Calculated properties

reaction Al(N(CH3)2)3* → Al(N(CH3)2)2* + N(CH3)2* on Al-terminated θ-CuAl2(001) precovered with 2.2 acac per nm², 1.83 nm² cell, acac: acetylacetonate; r2SCAN+rVV10//rev-vdW-DF2 (remark: the same calculation in rev-vdW-DF2 missed its lab check on clean surfaces' barriers; the surface itself rearranges; the layer rearranges into a higher form than its reference, and a lower one may exist; the layer has a lower arrangement that the search missed); activation barrier from the adsorbed reactant 1.59 eV
single chromium adatom at the B-type step edge, with its triangular microfacet, on silver (111); transition-state theory on PBEsol with r2SCAN+rVV10's prefactor (remark: the same calculation in r2SCAN+rVV10 missed its lab check on barriers; the prefactor is assumed, and may be tenfold off; only a scale, as the barrier is under 3 kT); rate per path of descending the step by exchange (400 °C) 9.9e+10 s⁻¹
alpha-AlF3 (01-12) slab with one surplus AlF3 formula unit on the surface, ligand transfer F* + SiI(CH3)3 → I* + SiF(CH3)3, which hands I to the added Al atom (originally bonded to 5 F), 1.92 nm² slab cell; HSE06-D3(BJ)//r2SCAN+rVV10 (remark: r2SCAN+rVV10 missed its lab check on barriers; a higher saddle may lie on the way; a lower path may exist; the barrier may be largely the molecule's release from another site); activation barrier (from the adsorbed state) 1.86 eV; transition-state energy (relative to the separated reactants) 0.80 eV; reverse barrier (from the adsorbed products) 1.47 eV
clean Si(111)-2×2 with adatoms, reaction Si3H8(g) → SiH(SiH3)2* + H* (dissociative adsorption; SiH(SiH3)2 goes to the Si adatom and H to the Si rest atom) at an adatom and the nearest rest atom (bare Si and bare Si), 1.54 nm² cell; rev-vdW-DF2//r2SCAN+rVV10 (remark: r2SCAN+rVV10 missed its lab check on barriers); activation barrier (from the adsorbed state) 0.55 eV; transition-state energy (relative to the separated reactants) 0.06 eV; reverse barrier 2.09 eV; overall barrier (largest rise from any state to a later one) 0.55 eV
atomic I adsorbed on Si-terminated Mo3Si(110) precovered with 17.7 Mo per nm², 1.35 nm² cell; r2SCAN+rVV10//rev-vdW-DF2 (remark: the same calculation in rev-vdW-DF2 missed its lab check on clean surfaces); adsorption energy (negative if bound) -4.60 eV; change in adsorption energy from the clean surface (positive if weaker) -2.04 eV
Ga2O3 with an amorphous structure, Ga atom (bonded to 4 O; 3.83 Å from the defect) at an O vacancy holding one H (charge +1; as H on metal; the missing O was bonded to 3 Ga; nearest metals Ga at 1.7 Å, Ga at 1.9 Å, Ga at 2.3 Å, Ga at 3.0 Å and Ga at 3.7 Å); HSE06 on r2SCAN geometries (remark: such values missed their lab check; a learned potential made the glass); quadrupole coupling C_Q of ⁷¹Ga -15.2 MHz
H2O2-induced Ge–Si bond oxidation with F⁻ participation in aqueous medium for a cluster mimicking SiGe (GeH(SiH3)2-SiH3), 3 further explicit waters, etchant at 1 mol/L, its parts already together, a second alternative to the lowest path found, multistep oxidation; LC-ωPBE-D3(BJ)/SMD//B3LYP-D4 (remark: this method missed its lab check; ωB97M-V's barriers for Ge and SiGe are far above those from measured etch rates); Gibbs energy barrier at 25 °C (largest rise from the reactants or any minimum reached first) 113.5 kJ/mol
a-HfO2 with each replaced O exchanged for 2 F, 0.8 per nm², starting from the bare surface, recoil ejection of Hf from the surface, kick along the outward normal to the Hf atom, which has 5 Hf-O and 1 Hf-F bonds to the surface and lies 1.08 Å below the highest atom, 1.19 nm² cell at 0 K, one trajectory after a recoil of 19.77 eV, the departing fragment being the kicked atoms with any ligands that hung on them, less any that have broken away; r2SCAN molecular dynamics (remark: a learned potential made the glass); kinetic energy of the departing fragment along the normal (at 109.08 fs) 2.95 eV; kinetic energy of the departing fragment along the normal (at 139.98 fs) 2.18 eV; kinetic energy of the departing fragment along the normal (at 170.22 fs) 2.35 eV; kinetic energy of the departing fragment along the normal (at 207.82 fs) 1.26 eV; kinetic energy of the departing fragment along the normal (at 246.99 fs) 1.26 eV
cubic diamond (carbon), pair made of a carbon interstitial and a substitutional tin atom (C_i–Sn_C), charge -2, atom: C with 3 C at 1.32 to 1.38 Å and 1 Sn at 2.46 Å, part of the defect; HSE06 ΔSCF on r2SCAN geometries (remark: such values missed their lab check; one k-point can split like atoms by about 0.3 eV); core-level C 1s binding-energy shift (relative to the perfect crystal) -7.61 eV
hexagonal germanium dioxide, pair made of a fluorine dopant on an oxygen site and an aluminum dopant on a germanium site (F_O–Al_Ge), charge -1, spin 1/2, about C1 symmetry, nucleus: F with 1 Al at 1.73 Å, part of the defect, 2.29 Å from the atom with the most spin; DFT-HSE06 (remark: this charge is never the stable one; in a test radical the isotropic part was over 25% off the all-electron value); isotropic ¹⁹F hyperfine coupling a 808 MHz; axial ¹⁹F hyperfine coupling b (A∥ = a + 2b) 176 MHz
α-quartz SiO2(10-10) with a vicinal OH density of 7.6 per nm², band of the Si-O stretch of OH bonded to Hf and Si (2 modes per cell) at the reacting site after the step O-H* + HfCl4 → O-HfCl3* + HCl, 1.3 nm² per periodic cell; DFT-PBEsol (remark: the product may have lower forms); mean length of the stretching bonds 1.649 Å
protolytic ligand exchange Ta(N(CH3)2)5 + CH3OH → Ta(N(CH3)2)4(CH3O) + HN(CH3)2 in the gas phase; PBE0-D3(BJ)//ωB97X-D3(BJ) (remark: the same calculation in ωB97M-V missed its lab check on transition metals' reaction enthalpies); reaction enthalpy at 298 K -59.0 kJ/mol
gaseous GeFBr3, name: tribromofluorogermane; G0W0@ωB97X-D3(BJ)//ωB97X-D3(BJ); binding energy of occupied level 1 (counted from the highest, with levels of like energy grouped) 11.4 eV; binding energy of occupied level 2 (counted from the highest, with levels of like energy grouped) 11.5 eV; binding energy of occupied level 3 (counted from the highest, with levels of like energy grouped) 11.9 eV; binding energy of occupied level 4 (counted from the highest, with levels of like energy grouped) 12.2 eV; binding energy of occupied level 5 (counted from the highest, with levels of like energy grouped) 13.5 eV; binding energy of occupied level 6 (counted from the highest, with levels of like energy grouped) 15.7 eV
solid Ta(C5H15N2Si)2(NHtBu)(NtBu) (C5H15N2Si has SMILES CN(C)[N-][Si](C)(C)C), molecular crystal, space group P21/c, 4 formula units per primitive cell, hypothetical packing copied from the Nb analogue, an ordered model of a disordered crystal; rev-vdW-DF2; mean Ta-N bond length 2.102 Å; shortest intermolecular H-H contact 2.13 Å; shortest intermolecular C-H contact 2.80 Å; shortest intermolecular C-C contact 3.48 Å
amorphous In-Zn oxide (In:Zn = 1:2), O atom (bonded to 1 In and 3 Zn; 3.65 Å from the defect) at interstitial H (charge +1; as a hydroxyl; nearest metals Zn at 2.5 Å, Zn at 2.5 Å, Zn at 2.7 Å, Zn at 2.7 Å and In at 2.8 Å); DFT-r2SCAN (remark: not checked against measurements; a learned potential made the glass; without the cell's charged background, about 0.2 eV higher per unit of positive charge; with the core hole its sign may differ); initial-state O 1s binding-energy shift (relative to its element's mean in the defect-free film) -0.23 eV; initial-state O 1s binding-energy shift (relative to the same atom without the defect) 0.03 eV
cubic cobalt disilicide (space group Fm-3m), cleavage along a (111) plane doped with Fe at Co sites, fluorite-type, areal density 2.05 nm⁻² of Fe (1 in 4 primitive cells of the plane), charge-neutral, split between layers 1.53 Å apart, Si termination on both halves, Fe incorporated in the uncleaved crystal; DFT-r2SCAN; Bader charge of Fe -0.99 e; shortest Fe-Si distance 2.3 Å; magnetic moment of Fe 0.25 μB; expansion normal to the sheet -0.02 Å
gas-phase dissociative ionization e⁻ + BCl3(PMe3) → BCl3⁺ + PMe3 + 2 e⁻; CCSD(T)//ωB97X-D3(BJ) (remark: not checked against measurements); thermochemical threshold energy at 0 K 12.81 eV
the reaction Ru(CH2CHCHCH2)(CO)3* + O* → Ru(CH2CHCHCH2)(CO)2* + CO2* on Ru(0001) precovered with 10.1 O per nm², 1.59 nm² cell; RPBE//rev-vdW-DF2 (remark: a ligand is bound by another atom than usual; the barrier may be too high, as the path starts above the reactants' lowest state; the barrier may be too low, as DFT didn't follow the whole path; a lower path may have been missed); activation barrier from the separately adsorbed reactants 1.10 eV
zinc-blende GaP (space group F-43m), Sb on Ga's site, charge -1, spin 1/2, about C3v symmetry, nucleus: Ga with 4 P at 2.35 to 2.37 Å, 3.29 Å from the atom with the most spin, mean of 3 alike; r2SCAN on HSE06 geometries; net spin on the atom (in its Voronoi cell) 0.016 electrons
ZrN (space group Fm-3m), Bi migration by the vacancy mechanism, on N's site, paired with a vacancy of N; PBEsol on r2SCAN geometries (remark: the same calculation in r2SCAN missed its lab check); activation energy of diffusion at a fixed vacancy concentration 2.91 eV
non-crystalline In-Ga oxide of metal composition In:Ga = 1:2, Ga atom (bonded to 5 O; 2.41 Å from the defect) at an O vacancy (charge +2; the missing O was bonded to 2 In and 2 Ga; nearest metals In at 2.0 Å, Ga at 2.3 Å, Ga at 2.4 Å, In at 2.5 Å and In at 3.5 Å); DFT-r2SCAN (remark: not checked against measurements; a learned potential made the glass; without the cell's charged background, about 0.2 eV higher per unit of positive charge; with the core hole its sign may differ); initial-state Ga 1s binding-energy shift (relative to its element's mean in the defect-free film) -0.14 eV; initial-state Ga 1s binding-energy shift (relative to the same atom without the defect) 0.18 eV
monoclinic zirconia, carbon interstitial defect (C_i), net spin moment: 1 μB for charge +1, 0 μB for charge 0; DFT-r2SCAN (remark: one charge is never the lowest (negative U); the host also self-traps holes; such barriers missed their lab check, and real ones can be far lower); classical capture barrier from the configuration-coordinate curves (hole capture at charge 0) 0.69 eV; Marcus capture barrier (hole capture at charge 0) 0.50 eV
gallium nitride, pair made of an indium dopant on a gallium site and an iron dopant on a gallium site (In_Ga–Fe_Ga), charge 0, spin 5/2, about Cs symmetry, nucleus: Ga with 4 N at 1.93 to 1.96 Å, 3.22 Å from the atom with the most spin, mean of 2 alike; DD-PBE0 on HSE06 geometries; quadrupole coupling eQVzz/h of ⁶⁹Ga -4.01 MHz; net spin on the atom (in its Voronoi cell) 0.011 electrons
SiH3CH3 adsorbed on Ru/Si-terminated CsCl-type RuSi(110) precovered with 14.4 Si per nm², slab cell with a surface area of 0.97 nm²; optB88-vdW//rev-vdW-DF2 (remark: the same calculation in rev-vdW-DF2 missed its lab check on clean surfaces; it may split as it lands; it binds differently on the clean surface); change in adsorption energy from the clean surface (positive if weaker) 1.10 eV